Compound & Symmetry & System & experiment & Method & Remark & Vacuum work function [eV] \\
\hline
(110)-oriented Al2NiRu surface & P4/mmm & 6.3-Å-thick slab & - & LDA & - & 4.89 \\
(101)-oriented AuNa2 surface & I4/mcm & 6.5-Å-thick slab & - & r2SCAN+SOC & - & 2.60 \\
tantalum disulfide & - & 2D sheet & - & revPBE & - & 5.80 \\
Pt2Mo-type VNi2 & Immm & (001) surface, 11.3 Å film & - & WC & - & 4.46 \\
(11-20)-oriented CoMn surface & P-6m2 & 4.9-Å-thick slab & - & PBEsol & doubtful & 4.56 \\
TiWNi4 & C2/m & (100) surface, 3.9 Å film & - & PBE & - & 4.81 \\
(100)-oriented NiPd2RuGe2 surface & P4/nmm & 7.3-Å-thick slab & - & PBEsol & - & 4.73 \\
IrPtGe2 & Pmn21 & (100) surface, 7.4 Å film & - & PBEsol & - & 4.81 \\
(001)-oriented Mo2W3 surface & C2/m & 10.0-Å-thick slab & - & rev-vdW-DF2 & - & 4.12 \\
(10-11)-oriented Ca2P surface & R-3m & 3.5-Å-thick slab & - & r2SCAN & - & 2.95 \\
(010)-oriented PbHgLa2Si2 surface & Imm2 & 9.1-Å-thick slab & - & LDA & - & 3.41 \\
(110)-oriented body-centered cubic tantalum surface & - & 13.9-Å-thick slab & work function = 4.8 eV (single crystal, (110) face, linear temperature fit extrapolated to 0 K, thermionic emission) & PBEsol & - & 4.85 \\
Zr & Fm-3m & (001) surface, 6.7 Å film & Zr (P63/mmc): work function = 4.05 eV (thermionic) & PBEsol & - & 3.89 \\
(11-20)-oriented mercury surface & P63/mmc & 11.4-Å-thick slab & Hg (solid): work function = 4.49 eV (bulk, stated for liquid or solid) & r2SCAN+D3(BJ)-ATM & - & 4.66 \\
nickel monoaluminide & - & thin (110)-oriented layer, thickness ≈ 14 Å, Mg substituted for the outermost Al & - & LDA & - & 3.82 \\
TaTiRu2 & - & (110) film, about 9 Å thick, with Ni for the outermost Ru & - & r2SCAN & - & 4.14 \\
(100)-oriented Mo2CSi surface & Pmn21 & 4.5-Å-thick slab & - & PBEsol & - & 4.26 \\
TiNbSi4 & F222 & (110) surface, 8.3 Å film & - & LDA & - & 4.45 \\
(001)-oriented iron tetraboride surface & Pnnm & 9.0-Å-thick slab & - & LDA & doubtful & 5.66 \\
TaNb2C3 & Immm & (001) surface, 19.0 Å film & - & PBE & - & 3.85 \\
(010)-oriented GaInSb2 surface & Cm & 11.4-Å-thick slab & - & PBEsol & - & 4.33 \\
PtNiSi2 & Pmn21 & (100) surface, 5.2 Å film & - & PBE & - & 4.75 \\
(11-20)-oriented hcp iridium surface & P63/mmc & 8.3-Å-thick slab & Ir (fcc, Fm-3m): work function = 5.3 eV (polycrystal) & LDA & - & 5.41 \\
(100)-oriented TiZrSi2 surface & Pmn21 & 7.5-Å-thick slab & - & PBE & - & 3.72 \\